Computed values

Task: estimate the PBEsol on HSE06 geometries result for S incorporated on the O sublattice (S(O)) in beta-Ga2O3 (C2/m, No. 12) (charge +1, spin 1/2, on the O site with 3 Ga at a mean 1.91 Å, about C1 symmetry) (remark: this charge is never the stable one).
Answer: net spin on all the Ga atoms 0.03 electrons, net spin on all the O atoms 0.49 electrons and net spin on all the S atoms 0.47 electrons